At the transition-state theory on HSE06-D3(BJ)//r2SCAN+rVV10 level, the reaction Ru(tmm)(CO)3 → Ru(tmm)(CO)2* + CO (Ru(tmm)(CO)3 = tricarbonyl(trimethylenemethane)ruthenium) at a full inhibitor layer of aniline (bound by aniline → C6H6N* + H*; 1.7 per nm²), less one molecule per cell, on amorphous HfO2 with no terminating surface groups (supercell area 1.19 nm², p_gas = 10 Pa) (remark: not checked against measurements; one patch of a glass that a learned potential made; the reference layer relaxed to a lower form; with estimated vibrations) shows an Arrhenius Ea of the reaction from the adsorbed state at 250 °C of 1.36 eV, a log10 k_fwd (k_fwd in s⁻¹, adsorbed reactant) at 250 °C of 0.0, a log10(k_−1/s⁻¹) for the reverse step at 250 °C of 8.7, an Ea for desorption of the gaseous product (Arrhenius, 250 °C) of 0.34 eV, a 250 °C desorption rate constant of the gaseous product, as log10(k/s⁻¹) of 11.7 and a log10 γ (γ = reaction probability per collision) at 250 °C of -7.5.

At the transition-state theory on rev-vdW-DF2//r2SCAN+rVV10 level, the reaction MoF6 → MoF5* + F* on TiN(111):NH (one NH in each N site of the next layer to grow) (supercell area 0.93 nm², p_gas = 10 Pa) (remark: this method missed its lab check on sticking probabilities; a structure isn't fully relaxed; crowded by its periodic images; the adsorbed molecule is an ion) shows an Arrhenius Ea of the reaction from the adsorbed state at 250 °C of 1.32 eV, a log10 k_fwd (k_fwd in s⁻¹, adsorbed reactant) at 250 °C of -3.1 and a log10 of the forward rate per site in s⁻¹ at 250 °C, ignoring the reverse reaction of -3.1.

At the transition-state theory on rev-vdW-DF2//r2SCAN+rVV10 level, the reaction O-H* + Ir(MeCp)(chd) → O-Ir(MeCp)(chd·H)* (Ir(MeCp)(chd) = (1,3-cyclohexadiene)(methylcyclopentadienyl)iridium) on methylated amorphous SiO2 (a model of SiOCH), with 2.8 Si-CH3 and 1.4 OH per nm² (1.45 nm² cell, gas at 10 Pa) (remark: this method missed its lab check on sticking probabilities; one patch of a glass that a learned potential made; the slab may have a lower form) shows an Arrhenius Ea of the reaction from the adsorbed state at 250 °C of 1.30 eV, a log10 k_fwd (k_fwd in s⁻¹, adsorbed reactant) at 250 °C of -1.1, a log10(k_−1/s⁻¹) for the reverse step at 250 °C of 3.1 and a log10 of the forward rate per site in s⁻¹ at 250 °C, ignoring the reverse reaction of -9.2.

According to transition-state theory on r2SCAN+rVV10, the reaction C3H7O* + H2O → iPrOH + OH* at a full inhibitor layer of isopropanol (bound by iPrOH → C3H7O* + ½ H2; 3.8 per nm²) on clean Ru(0001) (supercell area 1.57 nm², p_gas = 10 Pa) (remark: this method missed its lab check on layers' densities and losses; a lower path may exist; a structure isn't fully relaxed; includes a rearrangement of the surface) has an Arrhenius Ea of the reaction from the adsorbed state at 250 °C of 0.58 eV, a lg(A/s⁻¹) for the forward reaction of the adsorbed reactant, T = 250 °C of 13.2 and a log10 k_fwd (k_fwd in s⁻¹, adsorbed reactant) at 250 °C of 7.6.

According to transition-state theory on r2SCAN+rVV10, the reaction [C4H9S]* + WF6 → F* + [C4H9S]WF5* at a full inhibitor layer of butanethiol (bound by BuSH → C4H9S* + ½ H2; 6.1 per nm²) on bare W(110) (1.48 nm² cell, gas at 10 Pa) (remark: not checked against measurements; a higher saddle may lie on the way; an inhibitor lifts off the surface, over an unknown barrier; from a constrained structure, not a true saddle; includes a rearrangement of the surface; the adsorbed precursor is ionized, so this holds only at about one per cell; the top may be a constrained point on the way into the layer; with estimated vibrations) has an Arrhenius Ea of the reaction from the adsorbed state at 400 °C of 1.61 eV, a lg(A/s⁻¹) for the forward reaction of the adsorbed reactant, T = 400 °C of 11.0, a log10 k_fwd (k_fwd in s⁻¹, adsorbed reactant) at 400 °C of -1.0 and a log10 of the forward rate per site in s⁻¹ at 400 °C, ignoring the reverse reaction of -6.7.

At the transition-state theory on rev-vdW-DF2//r2SCAN+rVV10 level, the reaction Mo(NtBu)2(NMe2)* + H2 → MoH(NtBu)2* + HNMe2 on wurtzite CoO(0001) with 5.7 bridging OH per nm² (a model of cobalt's native oxide), carrying the product of O-H* + Mo(NtBu)2(NMe2)2 → O-Mo(NtBu)2(NMe2)* + HNMe2 (supercell area 1.40 nm², p_gas = 10 Pa) (remark: not checked against measurements; the reference surface relaxed to a lower form; this method nearly closes the oxide's gap; with estimated vibrations) shows an Arrhenius Ea of the reaction from the adsorbed state at 250 °C of 1.26 eV, a log10 k_fwd (k_fwd in s⁻¹, adsorbed reactant) at 250 °C of -2.0, a log10(k_−1/s⁻¹) for the reverse step at 250 °C of 1.3, an Ea for desorption of the gaseous product (Arrhenius, 250 °C) of 0.95 eV, a 250 °C desorption rate constant of the gaseous product, as log10(k/s⁻¹) of 8.8 and a log10 γ (γ = reaction probability per collision) at 250 °C of -14.6.

At the transition-state theory on optB88-vdW//r2SCAN+rVV10 level, the reaction N-H* + Ru(tmm)(CO)3 → N-Ru(CO)3(tmm·H)* (Ru(tmm)(CO)3 = tricarbonyl(trimethylenemethane)ruthenium) at a full inhibitor layer of pinacolborane (bound by HBpin + H* → BC6H12O2* + H2; 1.7 per nm²) on amorphous Si3N4 with 4.3 NH2 and 4.3 NH per 100 Å² of surface (supercell area 1.16 nm², p_gas = 10 Pa) (remark: not checked against measurements; its edge-sharing tetrahedra may be unusually reactive; one patch of a glass that a learned potential made; the slab has a lower form; with estimated vibrations) shows an Arrhenius Ea of the reaction from the adsorbed state at 250 °C of 1.23 eV, a log10 k_fwd (k_fwd in s⁻¹, adsorbed reactant) at 250 °C of 1.3, a log10(k_−1/s⁻¹) for the reverse step at 250 °C of 8.2 and a log10 of the forward rate per site in s⁻¹ at 250 °C, ignoring the reverse reaction of -5.9.

According to transition-state theory on optB88-vdW//r2SCAN+rVV10, the reaction Ru(chd)(CO)2* + H2 → RuH(chd)(CO)2* + H* (with that H on an atom that held the fragment) on amorphous MoO3 with 4.1 OH per nm² (a model of molybdenum's native oxide), carrying the product of Ru(chd)(CO)3 → Ru(chd)(CO)2* + CO (supercell area 1.46 nm², p_gas = 10 Pa) (remark: not checked against measurements; a spin crossing wasn't calculated; one patch of a glass that a learned potential made; the precursor's own reaction is doubtful) has an Arrhenius Ea of the reaction from the adsorbed state at 250 °C of 0.87 eV, a log10 k_fwd (k_fwd in s⁻¹, adsorbed reactant) at 250 °C of 3.4, a log10(k_−1/s⁻¹) for the reverse step at 250 °C of 2.0 and a log10 of the forward rate per site in s⁻¹ at 250 °C, ignoring the reverse reaction of -5.2.

At the transition-state theory on rev-vdW-DF2//r2SCAN+rVV10 level, the reaction Ru(EtCp)2 → C14H17Ru* + H* (by C-H scission; Ru(EtCp)2 = bis(ethylcyclopentadienyl)ruthenium) at a full inhibitor layer of butanoic acid (bound by nPrCOOH → C4H7O2* + ½ H2; 6.1 per nm²) on clean Cu(111) (supercell area 1.48 nm², p_gas = 10 Pa) (remark: not checked against measurements; a surface atom is drawn up, over an unknown barrier; from a constrained structure, not a true saddle; with estimated vibrations) shows an Arrhenius Ea of the reaction from the adsorbed state at 250 °C of 3.91 eV, a log10 k_fwd (k_fwd in s⁻¹, adsorbed reactant) at 250 °C of -23.8 and a log10 γ (γ = reaction probability per collision) at 250 °C of -38.8.

According to transition-state theory on optB88-vdW//r2SCAN+rVV10, the reaction RuEt(CO)2* + H2 → RuH(CO)2* + C2H6 on hydroxylated monoclinic ZrO2(-111), with 4.5 bridging OH per nm², carrying the product of O-H* + RuCpEt(CO)2 → O-RuEt(CO)2* + CpH (supercell area 1.33 nm², p_gas = 10 Pa) (remark: not checked against measurements; a higher saddle may lie on the way; the reference surface relaxed to a lower form) has an Arrhenius Ea of the reaction from the adsorbed state at 250 °C of 0.75 eV, a log10 k_fwd (k_fwd in s⁻¹, adsorbed reactant) at 250 °C of 2.5, a log10(k_−1/s⁻¹) for the reverse step at 250 °C of -0.9 and a log10 γ (γ = reaction probability per collision) at 250 °C of -10.0.